DFT results

cubic ZrCaO$_{3}$ by PBEsol -> electron band mass 0.50 m_e
ordered SrZr$_{0.5}$Hf$_{0.5}$O$_{3}$ [Amm2] by PBE -> electron band mass 0.59 m_e
LaSi$_{2}$TaO$_{8}$ [I$\bar{4}$m2] by revTPSS (remark: doubtful) -> electron band mass 2.27 m_e
ZnCa$_{2}$O$_{3}$ [P$\bar{6}$m2] by r2SCAN -> electron band mass 0.36 m_e
SiC3O8 [P3m1] by revPBE -> electron band mass 0.79 m_e
ordered Na$_{2}$Mo$_{0.5}$W$_{0.5}$O$_{4}$ [F$\bar{4}$3m], +1.2% uniaxial strain parallel to [110] by r2SCAN (remark: doubtful) -> electron band mass 7.96 m_e
ZnSc$_{2}$O$_{4}$ [R3m] by LDA -> electron band mass 0.79 m_e
Ti$_{2}$PbBaO$_{6}$ [Pmm2], biaxially strained by +1.5% in the (100) plane by r2SCAN (remark: doubtful: it relaxed to a cell whose proportions differ from the given one's by over 8%) -> electron band mass 0.78 m_e
CdZnCl4 [I-4] by AM05+U -> electron band mass 0.48 m_e
PbSnSSe [Pm] by LDA -> electron band mass 0.20 m_e
GeSi2N4 [R3m], at 8 GPa by LDA -> electron band mass 0.37 m_e
Mg7ZnO8 [P2/m], +2.4% shear strain between [100] and [010] by r2SCAN -> electron band mass 0.38 m_e